Calculated properties

| crystal | symmetry | system | method | result |
|---|---|---|---|---|
| Hf3SnSe7Te | P3m1 | - | rev-vdW-DF2 | density of states within about 0.4 eV of the Fermi level 0.224 states/eV per atom |
| WRh₂MnO₈ | P2/m | - | DFT-r2SCAN | density of states within about 0.4 eV of the Fermi level 0.364 states/eV per atom; spin polarisation near the Fermi level 40.38 %; largest spin moment on one atom 3.153 μB |
| Ni2AuIn | P42/mmc | - | DFT-r2SCAN | density of states within about 0.4 eV of the Fermi level 0.618 states/eV per atom; energy relative to the Fm-3m order 40.98 meV/atom |
| Mn₆WMo₂Si₃ | C2/m | - | DFT-PBEsol | density of states within about 0.4 eV of the Fermi level 0.575 states/eV per atom |
| Al₅InNSb₅ | P3m1 | - | DFT-PBEsol | density of states within about 0.4 eV of the Fermi level 0.135 states/eV per atom |
| rock-salt CoN | - | - | DFT-PBEsol | density of states within about 0.4 eV of the Fermi level 1.376 states/eV per atom |
| TaVIr2 | P4/mmm | P4/mmm order with 100% unlike pairs | DFT-PBEsol | density of states within about 0.4 eV of the Fermi level 0.964 states/eV per atom |
| Ga5B3N7P | P3m1 | - | TM | density of states within about 0.4 eV of the Fermi level 0.104 states/eV per atom |